a complex of one oxygen vacancy and 2 fluorine atoms near the interface of SiO2 on the polar surfaces of GaN (N-face (000-1) GaN/a-SiO2 interface 2, 1.4 Å into the SiO2) was studied in DFT-r2SCAN (remark: one site in one model; not checked against measurements), where its binding energy (positive if bound) relative to 2 separate atoms of interstitial F 4.2 Å into the amorphous SiO2 (Fermi level at the CBM of GaN) equals 1.79 eV. An O atom (bonded to 2 In and 2 Zn at 1.92 to 2.52 Å) in amorphous mixed oxide of indium, gallium and zinc in the atomic proportions 5:1:6 (defect-free, melt-quenched sample 7) was studied in LAK on r2SCAN geometries (remark: such values missed their lab check; a learned potential made the glass), where its oxygen-17 quadrupolar coupling C_Q equals 3.30 MHz.